We ran ωB97M-V/SMD//B3LYP-D4 on H3PO4-mediated Si–O bond hydrolysis in SiF3–OSiF3 (SiO2 cluster model) in water (3 extra explicit H2O, [etchant] = 1 M, associative pathway) (remark: this method missed its lab check) and found that its overall free-energy barrier ΔG‡ (25 °C, largest climb from the reactants or any earlier minimum) is 29.9 kJ/mol, its log10(k_Eyring/s⁻¹) per bond at 25 °C with 1 mol/L etchant is 7.6 and its log_10 of the per-bond second-order Eyring rate constant (M⁻¹ s⁻¹) at 25 °C in the dilute limit is 7.6.